Formula; Symmetry; Method; Atomisation energy per atom calculated with AFQMC [eV/atom]; Correlation share of E_coh [%]; expt.
KClO2; Cmcm; AFQMC on cohesion (with the RPA's size correction); 2.68; 69; -
Mg2ZnO3; P-3m1; AFQMC on cohesion (with the RPA's size correction); 4.66; 33.1; -
Li3TeSe3Cl; R3m; AFQMC on cohesion (with the RPA's size correction); 3.11; 40.1; -
CuGaGeS4; I-4; AFQMC on cohesion (with the RPA's size correction); 3.86; 46; -
Mg2BeN2; I4/mmm; AFQMC on cohesion (with the RPA's size correction); 4.20; 39; -
PbSiO4; I-4; AFQMC on cohesion (with the RPA's size correction); 5.006; 42; -
Li2PbGeS4; I-42m; AFQMC on cohesion (with the RPA's size correction); 3.808; 41; -
Cs2Ba2O3; R-3m; AFQMC on cohesion (with the RPA's size correction); 3.98; 48; -
Ca3SiBr2; Immm; AFQMC on cohesion (with the RPA's size correction); 3.56; 32; -
In2TeS4; I4/m; AFQMC on cohesion (with the RPA's size correction); 3.30; 52.4; -
CsSc(SeO4)2; P-3; AFQMC on cohesion (with the RPA's size correction); 4.36; 49; -
SrMg2Ga2N4; C2/m; AFQMC on cohesion (with the RPA's size correction); 4.18; 46.5; -
PbO; P4/nmm; AFQMC on cohesion (with the RPA's size correction); 4.286; 55; cohesive energy = 3.4214 eV per atom (red, 0 K)
Mg2ZnAs2; P3m1; AFQMC on cohesion (with the RPA's size correction); 2.67; 48.9; -
Ba2SeO5; I4mm; AFQMC on cohesion (with the RPA's size correction); 4.65; 49; -
Ca3(PO4)2; R-3m; AFQMC on cohesion (with the RPA's size correction); 5.79; 33; Ca3(PO4)2 (phase not stated): cohesive energy = 7278 kJ/mol, or 5.8024 eV per atom (298 K, standard enthalpy of atomisation)